{"formula": "Ru₂Ba₃O₁₀", "sg": "#2", "xc": "r2SCAN", "modulus of rigidity [GPa]": 27, "E [GPa]": 72}
{"formula": "Al₅ZnMg₅CsTe₁₄", "sg": "#1", "xc": "r2SCAN", "modulus of rigidity [GPa]": 14, "E [GPa]": 36}